Simulation summary

- GaAs (gallium arsenide) in F4̄3m, #216, periodically ordered alloy containing 1 Be_Ga per 8 Ga lattice sites, neutral Ga7BeAs8 cell of symmetry F-43m, in shear on (111) along [11-2], other stresses relaxed: r²SCAN volume change (at 21% shear strain) -0.9 %, volume change (at 24.5% shear strain) -1.2 %, volume change (at 28% shear strain) -1.6 %, volume change (at 31.5% shear strain) -2.1 %, volume change (at 35% shear strain) -2.6 %, volume change (at 38.5% shear strain) -3.3 %
- Zn_Cu substitution at the (101)[010] STGB in θ-CuAl₂, 1.08 solute atoms per nm²: RPBE (remark: not checked against measurements; a lower structure of the clean boundary exists; the solute's site lies off the boundary plane) segregation energy from the same sort of site in bulk CuAl2 (negative if bound) (most stable site) -0.02 eV
- Cu3Al in Pmmn, Cu vacancy, site of multiplicity 2 and symmetry mm2, with the a axis shorter than b: RPBE + dilute-defect thermodynamics with r²SCAN vibrations (remark: the same calculation in r2SCAN missed its lab check on diffusion in compounds) log10 of the equilibrium concentration per lattice site at 400 °C (stoichiometric crystal) -6.9, log10 of the equilibrium concentration per lattice site at 400 °C (0.2 at.% excess Al) -6.8, log10 of the equilibrium concentration per lattice site at 400 °C (0.2 at.% excess Cu) -6.9
- aqueous [FeF3(H2O)3], octahedral, sextet: ωB97M-V/SMD//B3LYP-D4 with no outer waters lowest Wiberg bond order from Fe to F 0.41, highest Wiberg bond order from Fe to F 0.42, Wiberg bond order from Fe to water 0.16
- bond scission of adsorbed AlH₃Br that gives AlH₂Br* and H* on molybdenum (110): harmonic transition-state theory on optB88-vdW//rev-vdW-DF2 (remark: the same calculation in rev-vdW-DF2 missed its lab check on barriers; a bond is so stretched that an adsorbate may be little more than its pieces) log10 of the forward rate constant in s⁻¹ (200 °C) 12.5, log10 of the forward rate constant in s⁻¹ (300 °C) 12.6, log10 of the forward rate constant in s⁻¹ (400 °C) 12.6
- InGaZnO4 (R3m) with H on 6.25% of the O sites (3.1×10²¹ cm⁻³), crystal with Ga and Zn in separate layers, periodic array of neutral dopants, site beside 1 Ga and 3 Zn, at the undoped r2SCAN lattice, no spin-orbit coupling: LAK on r²SCAN geometries (remark: not checked against measurements) theoretical band gap of the undoped host 1.981 eV
- Bi adsorbed on free-standing single-layer 2H-MoTe₂: rev-vdW-DF2 (remark: not checked against measurements) binding energy of the free neutral atom to the sheet (positive if bound) 0.46 eV
- Ge–Ge bond rupture on HF₂⁻ attack in aqueous medium (germanium represented by the cluster Ge(GeH₃)₂F–GeH₃), 3 further explicit waters, etchant at 1 mol/L, associative path: r²SCAN-D4/SMD//B3LYP-D4 (remark: this method missed its lab check; the change with temperature is unreliable; ωB97M-V's barriers for Ge and SiGe are far above those from measured etch rates) log10 of the Eyring rate per bond in s⁻¹ (80 °C, 1 mol/L of etchant) -6.4
- gaseous WF(OH)⁻, quartet, anion of: fluoro(hydroxo)tungsten: ωB97X-D3(BJ) W-F distance 1.962 Å, W-O distance 1.960 Å, F-W-O angle 177 degrees
- the gas-phase dissociative ionization e⁻ + ZrCl3(NHtBu) → ZrCl2(NHtBu)⁺ (rearranged) + Cl + 2 e⁻: ωB97M-V//ωB97X-D3(BJ) (remark: not checked against measurements) thermochemical threshold energy at 0 K 11.61 eV
- HfO₂ (Pbcn, SG 60) with scandium at 6.25% of cation sites, charge neutrality being kept by oxygen vacancies at 1.56% of oxygen sites, stress-free, one quasi-random Hf30Sc2O63 cell: GGA-PBEsol (remark: not checked against measurements) shortest edge of the pseudocubic cell 4.916 Å, middle edge of the pseudocubic cell 5.201 Å, longest edge of the pseudocubic cell 5.688 Å
- β-gallium oxide, carbon-for-oxygen substitution, on the O site with 3 Ga neighbours at a mean 1.87 Å, net spin 1 μB at charge +5 and 0 μB at charge +4: r²SCAN + one-dimensional multiphonon theory with HSE06 coupling (remark: it has rearranged away from the named sites; the same atoms are lower as another defect; an unsure charge correction; one vibration describes it poorly; one charge would lose its carrier to a band; other routes probably dominate; depends on where the coupling is taken; such values missed their lab check badly, and real capture can be far faster) direct multiphonon capture cross-section at 300 K (electron capture at charge +5) 7.7e-18 cm²